crystal, symmetry, theory, G [GPa], elastic modulus (E) [GPa]
LiPdBe4, F-43m, DFT (r2SCAN), 80, 195
orthorhombic Li2NaAs, Pnma, DFT (r2SCAN), 15.5, 39.3
monoclinic BeCuF4, C2/c, r2SCAN+U, 28, 70
orthorhombic TaTi2O2N3, Cmcm, DFT (r2SCAN), 100, 260